First-principles data

CdH₂O₂, oxygen-site phosphorus in a sheet, with 7.14% phosphorus by RPBE -> calculated width of the largest electronic gap close to EF 1.765 eV, calculated E_gap (HOMO-LUMO) 0.000 eV
H-phase CSTi₂ by GGA-PBEsol -> unit-cell parameter a 3.165 Å, c lattice constant 11.14 Å, density 4.802 g/cc, avg. NN distance rNN 2.224 Å, minimum interatomic distance 2.139 Å [observed: a = 3.21, c = 11.2 Å (hexagonal), density 4.62 g/cm³ (211 MAX phase)]
ZrTiSiGe (P21/m), (010) surface, 7.4 Å film by GGA-PBE -> workfunction 3.8 eV
VPt3 (Pm-3m), (111) surface, 13.6 Å film by GGA-PBE -> electronic density of states near the Fermi level (within about 0.2 eV) 1.189 states/eV per atom, spin polarization P close to the Fermi level 63.50 %, maximum spin magnetic moment on a single atom 1.408 Bohr magnetons
(110)-oriented cubic boron arsenide surface, 11.8 Å thick film by GGA-PBE -> E_vac − E_VBM 5.1 eV
(112̄0)-oriented ordered Mg₀.₅Zn₀.₅O surface (R3̄m), 6.0 Å thick film by GGA-PBE -> E_vac − E_VBM 4.5 eV
GeMoSi₃W (Amm2) by PW91 (remark: doubtful) -> electronic density of states near the Fermi level (within about 0.2 eV) 0.110 states/eV per atom
Ga₂NP (Pmn2₁) by SCAN (remark: doubtful: it includes the strain energy of another functional's geometry) -> formation energy per atom -0.3 eV/atom